Simulation summary

* amorphous SiO₂ surface model (OH coverage = 4.1 nm⁻²), band of the antisymmetric C-H stretch of CH3 bonded to Si (4 modes per cell) at the reacting site after the step O-H* + SiMe3(OMe) → O-SiMe2(OMe)* + CH4, slab model with a cell area of 1.5 nm²: rev-vdW-DF2 (remark: not checked against measurements; one small patch, and a learned potential made the glass; the product may have lower forms) infrared intensity (per cell, field normal to the surface) 1.9 km/mol
* bare W(110), band of the bend of NH bonded to C and two W (mixed with the bend of CH bonded to two C and W; the lower in wavenumber of 2 such; 2 modes per cell) at the reacting site after the step aniline → NHPh* + H* (aniline dissociates at a bond to H), 1.1 nm² cell: rev-vdW-DF2 (remark: not checked against measurements; the product may have lower forms) infrared intensity (per cell, field normal to the surface) 0.9 km/mol
* hydroxylated α-Al₂O₃(0001) surface with 15.3 bridging OH groups per nm², band of the wag of CH2 bonded to two C (one mode per cell) at the reacting site after the step Ru(chd)(CO)3 → Ru(chd)(CO)2* + CO (chd = 1,3-cyclohexadiene), slab model with a cell area of 1.4 nm²: r2SCAN+rVV10 (remark: not checked against measurements; the product may have lower forms) infrared intensity (per cell, field normal to the surface) 0.4 km/mol
* bare Ru(0001), band of the symmetric Ru-N stretch of NH2 bonded to two Ru (one mode per cell) at the reacting site after the step NH3 → NH2* + H* (NH3 dissociates at a bond to H), 1.0 nm² cell: PBEsol (remark: not checked against measurements; the product may have lower forms) infrared intensity (per cell, field normal to the surface) 0.2 km/mol
* β-Si₃N₄(0001) surface terminated with 6.0 NH₂ and 6.0 NH per nm², band of the Si-N stretch of NH2 bonded to Hf and Si (one mode per cell) at the reacting site after the step N-Hf(NH2)(NMe2)2* + NH3 → N-Hf(NH2)2(NMe2)* + HNMe2 (earlier: Hf(NMe2)4 binds at N-H and loses NMe2 as HNMe2, then NH3 replaces the grafted group's NMe2 with NH2, releasing HNMe2), slab model with a cell area of 1.5 nm²: PBEsol (remark: not checked against measurements; another conformer than in r2SCAN+rVV10; the product may have lower forms) infrared intensity (per cell, field normal to the surface) 45 km/mol
* otherwise H-terminated Si(001)-2×1, band of the Si-Cl stretch of Cl bonded to Si (one mode per cell) at the reacting site before the step Cl* + H* → HCl(g) (with one atom from each of two neighbouring top atoms that aren't dimerised (SiH-Cl and SiH-H); each site atom also has an outer H), slab model with a cell area of 2.4 nm²: rev-vdW-DF2 (remark: not checked against measurements) infrared intensity (per cell, field normal to the surface) 23 km/mol
* Mo(110), with half a layer of O in threefold hollows (2×1), band of the rock of CH3 bonded to N (the highest in wavenumber of 4 such; one mode per cell) at the reacting site after the step SiMe3(NMe2) → SiMe3* + NMe2*, 1.1 nm² cell: PBEsol (remark: not checked against measurements; the product may have lower forms) infrared intensity (per cell, field normal to the surface) 1.6 km/mol
* hydroxylated monoclinic HfO2(-111), with 2.3 terminal OH and 2.3 bridging OH per nm², band of the antisymmetric Hf-O stretch of O bonded to three Hf and Mo (mixed with the symmetric Mo-F stretch of F bonded to Hf and Mo; the 2nd highest in wavenumber of 3 such; one mode per cell) at the reacting site after the step O-MoF5* + H2O → O-MoF4(OH)* + HF (earlier: MoF6 binds at O-H and loses F as HF), 1.3 nm² cell: PBEsol (remark: not checked against measurements; other bonds also changed, which the equation doesn't show; the product may have lower forms) infrared intensity (per cell, field normal to the surface) 2.3 km/mol
* amorphous InGaZnO₄ surface model (OH coverage = 6.9 nm⁻²), band of the bend of OH bonded to Ga and Hf (the higher in wavenumber of 2 such; one mode per cell) at the reacting site after the step O-HfCl3* + H2O → O-HfCl2(OH)* + HCl (earlier: HfCl4 binds at O-H and loses Cl as HCl), slab model with a cell area of 1.2 nm²: PBEsol (remark: not checked against measurements; one small patch, and a learned potential made the glass; other bonds also changed, which the equation doesn't show; the product may have lower forms; rough, from few k-points) infrared intensity (per cell, summed over both in-plane directions) 400 km/mol
* bare Ge(100), with buckled dimers (p(2×2)), band of the C-C stretch of CH3 bonded to C (mixed with the N-C stretch of CH2 bonded to C and N; the 3rd highest in wavenumber of 3 such; one mode per cell) at the reacting site after the step Hf(NEtMe)4 → Hf(NEtMe)3* + NEtMe*, 1.3 nm² cell: rev-vdW-DF2 (remark: not checked against measurements; the product may have lower forms) infrared intensity (per cell, field normal to the surface) 2.8 km/mol
* clean Rh(111) surface, band of the Rh-F stretch of F bonded to Mo and Rh (mixed with the skeletal bend at Mo bonded to five F and three Rh; 2 modes per cell) at the reacting site after the step MoF6 → MoF5* + F*, slab model with a cell area of 1.0 nm²: PBEsol (remark: not checked against measurements; the product may have lower forms) infrared intensity (per cell, field normal to the surface) 6.5 km/mol